DFT results

tetragonal ThOs2Si2 (I4/mmm, tetragonal), wavelength: 800, thickness: 10 by r2SCAN, for the best-conducting or the mean polarisation (remark: above a zero of ε1 at 1.93 eV that is too damped to count) -> lowest plasmon resonance energy (max-conductivity or avg. polarization) 17.72 eV